DFT results

Task: estimate the DFT-PBEsol result for Zr2Co [I4/mcm].
Answer: lowest zone-center optical phonon frequency (negative if imaginary) 77.43 cm⁻¹

Q: What does DFT-r2SCAN give for Au$_{3}$Zn [Pm$\bar{3}$m, cubic]?
A: The density of states within about 0.2 eV of the Fermi energy is 0.299 states/eV per atom, the intraband plasma frequency ω$_{p}$ (isotropic average) is 8.107 eV and the orientation-averaged ρλ product is 9.028 10⁻¹⁶ Ω m².